With r²SCAN+rVV10, we obtain for the ligand transfer F* + AlCl3 → Cl* + AlFCl2, which hands Cl to the added Zr atom (originally bonded to 6 F) on β-ZrF4(100) decorated with a single ZrF4 unit (1.54 nm² supercell) a Bader charge of the reacting F atom at the transition state of -0.83 e, a Bader charge of the reacting Al atom at the transition state of 2.55 e and a Bader charge of the reacting Cl atom at the transition state of -0.71 e.